DFT results

## TaW3S4Se4 [Imm2], -2.4% biaxial strain in the (010) plane, other dimensions held
GFN1-xTB (tight binding) results
DOS within ~0.4 eV of EF: 0.460 states/eV per atom

## Hf₄S₈Te₂V [P3m1]
r²SCAN+rVV10 results
DOS within ~0.4 eV of EF: 0.261 states/eV per atom
degree of spin polarisation around EF: 40.47 %
maximum local spin moment: 1.500 μ_B

## LiScPdGe [P-43m]
HSE06 results
DOS within ~0.4 eV of EF: 0.350 states/eV per atom

## AlIn₂N₂P [P3m1]
LAK results
DOS within ~0.4 eV of EF: 0.040 states/eV per atom

## GeO₄W [P4̄2₁m]
vdW-DF-cx results
DOS within ~0.4 eV of EF: 0.303 states/eV per atom

## Sc6Sb4SeS [C2]
vdW-DF3-opt1 results
DOS within ~0.4 eV of EF: 0.430 states/eV per atom

## BaPb3 [R-3m]
r2SCAN results
DOS within ~0.4 eV of EF: 0.470 states/eV per atom

## Mo6Ni7 [R-3m], +3% uniaxial strain along [1-100]
r2SCAN results
DOS within ~0.4 eV of EF: 1.143 states/eV per atom
E_strain: 7.844 meV per atom
uniaxial normal stress (compression negative): 7.301 GPa

## C₈Si₄TaTi₃ [R3m]
HSE06 results
DOS within ~0.4 eV of EF: 0.125 states/eV per atom

## AuCo₄Cu₅Hf₆ [Amm2], at 16 GPa
WC results
DOS within ~0.4 eV of EF: 0.695 states/eV per atom

## μ-Co₇Nb₆ [R3̄m]
HSE06 results
DOS within ~0.4 eV of EF: 0.568 states/eV per atom
degree of spin polarisation around EF: 25.35 %
maximum local spin moment: 2.217 μ_B

## manganese carbodiimide (MnCN₂) [P6̄m2], on the lattice of FeCN2
PBEsol results
DOS within ~0.4 eV of EF: 0.462 states/eV per atom
maximum local spin moment: 3.212 μ_B

## C14 Co₃Mo₂Si
HSE06 results
DOS within ~0.4 eV of EF: 0.627 states/eV per atom

## As₂BiLu₆P₃ [C2/m]
BEEF-vdW results
DOS within ~0.4 eV of EF: 0.137 states/eV per atom

## C₄MoSiW₂ [P3m1], -1% biaxial strain in the (0001) plane
r2SCAN results
DOS within ~0.4 eV of EF: 0.479 states/eV per atom
E_strain: 2.884 meV per atom
mean in-plane stress (negative in compression): -3.895 GPa

## Co₅Ta [Cmmm], spins alternating (100) planes
GAM results
DOS within ~0.4 eV of EF: 1.667 states/eV per atom
maximum local spin moment: 0.969 μ_B